DFT results

Calculations on a Zn atom (bonded to 3 O and 1 H; to 4 O without the defect; 1.72 Å from the defect) at an O vacancy holding one H (charge +1; as H on metal; the missing O was bonded to 2 Ga and 1 Zn; nearest metals Ga at 1.7 Å, Zn at 1.8 Å, Ga at 2.1 Å, Zn at 3.6 Å and In at 3.6 Å) in amorphous InGaZnO$_4$ quenched at 3 K/ps with DFT (r2SCAN) (remark: such values missed their lab check; a learned potential made the glass; includes a lasting rearrangement of the glass) yield a ⁶⁷Zn quadrupole coupling C_Q (eQV_zz/h) of 24.0 MHz and a quadrupolar asymmetry parameter η$_Q$ of 0.54.